Simulation summary

GGA-PBEsol run on L21 Cu2ZrAl finished: ω_log = 12.3 meV, London penetration depth λL in the clean limit = 43 nm, clean-limit coherence length = 5388 nm, electron–phonon coupling constant times mean square phonon energy = 107 meV²
GGA-PBEsol run on tetragonal intermetallic BaPdSn3 in I4mm, tetragonal finished: ω_log = 10.2 meV, electron–phonon coupling constant times mean square phonon energy = 50 meV²
GGA-PBEsol run on IrPtP in F-43m finished: ω_log = 9.7 meV, London penetration depth λL in the clean limit = 58 nm, clean-limit coherence length = 54 nm, Fermi-surface variation of the superconducting energy gap Δ = 102 %, electron–phonon coupling constant times mean square phonon energy = 286 meV²
GGA-PBEsol run on orthorhombic intermetallic SrSn2 in Imma, orthorhombic finished: ω_log = 7.6 meV, London penetration depth λL in the clean limit = 76 nm, clean-limit coherence length = 151 nm, Fermi-surface variation of the superconducting energy gap Δ = 44 %, electron–phonon coupling constant times mean square phonon energy = 70 meV²
GGA-PBEsol run on cubic magnesium gallium nitride Mg3GaN in Pm-3m, cubic finished: ω_log = 22.7 meV, electron–phonon coupling constant times mean square phonon energy = 302 meV²
GGA-PBEsol run on CaAc3P2Te2 in R-3m finished: ω_log = 14.3 meV, electron–phonon coupling constant times mean square phonon energy = 47 meV²
GGA-PBEsol run on tetragonal intermetallic Rh2Pd2Be3Al in P4/mmm, tetragonal finished: ω_log = 25.2 meV, electron–phonon coupling constant times mean square phonon energy = 164 meV²
GGA-PBEsol run on LaRhC2 in Amm2 finished: ω_log = 25.7 meV, electron–phonon coupling constant times mean square phonon energy = 368 meV²
GGA-PBEsol run on cubic intermetallic Li2RhIn in F-43m, cubic finished: ω_log = 13.4 meV, electron–phonon coupling constant times mean square phonon energy = 131 meV²
GGA-PBEsol run on CaRhSi2 in Cmcm finished: ω_log = 10.6 meV, London penetration depth λL in the clean limit = 52 nm, clean-limit coherence length = 106 nm, Fermi-surface variation of the superconducting energy gap Δ = 62 %, electron–phonon coupling constant times mean square phonon energy = 269 meV²
GGA-PBEsol run on hexagonal Sc2GeB2 in P-6m2, hexagonal finished: ω_log = 12.0 meV, London penetration depth λL in the clean limit = 54 nm, clean-limit coherence length = 84 nm, Fermi-surface variation of the superconducting energy gap Δ = 157 %, electron–phonon coupling constant times mean square phonon energy = 659 meV²
GGA-PBEsol run on hexagonal lead niobium selenide PbNbSe2 in P-6m2, hexagonal finished: ω_log = 11.1 meV, London penetration depth λL in the clean limit = 60 nm, clean-limit coherence length = 272 nm, Fermi-surface variation of the superconducting energy gap Δ = 69 %, electron–phonon coupling constant times mean square phonon energy = 161 meV²
GGA-PBEsol run on tetragonal radium ruthenium antimonide RaRu2Sb2 in I4/mmm, tetragonal finished: ω_log = 9.7 meV, electron–phonon coupling constant times mean square phonon energy = 45 meV²
GGA-PBEsol run on cubic intermetallic RuCuBe2 in Fm-3m, cubic finished: ω_log = 27.1 meV, electron–phonon coupling constant times mean square phonon energy = 275 meV²
GGA-PBEsol run on hexagonal tantalum niobium boride TaNbB4 in P6/mmm, hexagonal finished: ω_log = 28.8 meV, London penetration depth λL in the clean limit = 30 nm, clean-limit coherence length = 73 nm, Fermi-surface variation of the superconducting energy gap Δ = 48 %, electron–phonon coupling constant times mean square phonon energy = 1486 meV²
GGA-PBEsol run on hexagonal intermetallic ThHg2 in P6_3/mmc, hexagonal finished: ω_log = 7.7 meV, electron–phonon coupling constant times mean square phonon energy = 24 meV²
GGA-PBEsol run on cubic protactinium dioxide in Fm-3m, cubic finished: ω_log = 32.9 meV, London penetration depth λL in the clean limit = 71 nm, clean-limit coherence length = 1147 nm, electron–phonon coupling constant times mean square phonon energy = 560 meV²
GGA-PBEsol run on hexagonal lanthanum gallium telluride La2Ga2Te in P6_3/mmc, hexagonal finished: ω_log = 13.8 meV, electron–phonon coupling constant times mean square phonon energy = 34 meV²
GGA-PBEsol run on ThBeGa2B in I4mm finished: ω_log = 23.3 meV, London penetration depth λL in the clean limit = 49 nm, clean-limit coherence length = 1324 nm, electron–phonon coupling constant times mean square phonon energy = 424 meV²
GGA-PBEsol run on trigonal lithium tantalum sulfide LiTa2S4 in P-3m1, trigonal finished: ω_log = 18.2 meV, London penetration depth λL in the clean limit = 87 nm, clean-limit coherence length = 472 nm, electron–phonon coupling constant times mean square phonon energy = 251 meV²
GGA-PBEsol run on hexagonal calcium platinum phosphide CaPtP in P6_3/mmc, hexagonal finished: ω_log = 13.8 meV, London penetration depth λL in the clean limit = 47 nm, clean-limit coherence length = 207 nm, Fermi-surface variation of the superconducting energy gap Δ = 43 %, electron–phonon coupling constant times mean square phonon energy = 207 meV²
r²SCAN run on alpha2-trititanium aluminide finished: ω_log = 22.8 meV, λ⟨ω²⟩ (r2SCAN) = 144 meV²
GGA-PBEsol run on TiNb2Mo in F-43m finished: ω_log = 15.0 meV, London penetration depth λL in the clean limit = 39 nm, clean-limit coherence length = 17 nm, Fermi-surface variation of the superconducting energy gap Δ = 16 %, electron–phonon coupling constant times mean square phonon energy = 407 meV²
GGA-PBEsol run on rhombohedral Li3Be2GeSi in R3m, rhombohedral finished: ω_log = 22.4 meV, London penetration depth λL in the clean limit = 56 nm, clean-limit coherence length = 183 nm, Fermi-surface variation of the superconducting energy gap Δ = 37 %, electron–phonon coupling constant times mean square phonon energy = 553 meV²